Simulation summary

| crystal | symmetry | system | method | result |
|---|---|---|---|---|
| Cs2HfCl4Br2 | C2/m, no. 12 | (100) facet, 6.4 Å film | hybrid DFT (HSE06) | calculated min. direct gap 5.059 eV |
| CsRbAuCl | R3m | - | r2SCAN+D3(BJ) | enthalpy of formation -1.25 eV atom⁻¹ |